At the DFT-r2SCAN level, W3TiC2Ge2 in P3m1 (constrained to the Nb3TiC2Ge2 lattice) shows a C33 of 227.3 GPa, a C44 of 87.66 GPa, a ν_H of 0.307, a longitudinal acoustic velocity (polycrystalline average) of 4.713 km/s, a polycrystalline transverse sound velocity of 2.487 km/s and a Debye temperature from elastic constants of 342.8 K.

At the DFT-r2SCAN level, Au5NiSb in P4/mmm shows a C33 of 145.0 GPa, a C44 of 28.77 GPa, a ν_H of 0.412 and a longitudinal acoustic velocity (polycrystalline average) of 3.152 km/s.

According to DFT-HSE06, Sc2Ag2Cu2CdIn in P-4m2 has a C33 of 102.1 GPa, a C44 of 60.97 GPa, a ν_H of 0.348 and a longitudinal acoustic velocity (polycrystalline average) of 4.165 km/s.

At the DFT-HSE06 level, Fr2NiH4 in I4/mmm shows a C33 of 26.08 GPa, a C44 of 4.89 GPa, a ν_H of 0.314, a longitudinal acoustic velocity (polycrystalline average) of 1.969 km/s, a polycrystalline transverse sound velocity of 1.025 km/s and a Debye temperature from elastic constants of 117.3 K.